Calculated properties

Within MEAM (force field), CoFeMn2 [#123] (uniaxial [001] strain of -2%) is found to have a volume of 11.6 Å³/atom.
ScTe2Tl [#140] was studied in PET-MAD-S 1.6 (machine-learned potential), where its volume equals 34.4 Å³/atom.
AlBNP [#160] was studied in GGA-PBEsol, where its volume equals 11.4 Å³/atom.
Within r²SCAN, GaMg2P4V [#82] (+2% biaxial strain parallel to (100)) (remark: without LO-TO splitting) is found to have a highest zone-center phonon frequency of 411 cm-1.
MoSSe [#156] was studied in PBE+D3(BJ), where its bulk modulus equals 58 GPa.
B2 AuCs (under an applied pressure of 1 GPa) was studied in r²SCAN, where its hole mass (harmonic mean over directions) equals 0.174 m_e.
Within GGA-PBEsol, γ-N3Nb4 (-1.2% biaxial strain parallel to (001)) is found to have a strain normal to the (001) plane of 0.528 %.
GeSi3 [#26] ([001]–[100] shear strain: +6.75%) was studied in GGA-PBEsol, where its energy relative to the unstrained cell equals 13.38 meV/atom and its shear stress equals 3.065 GPa.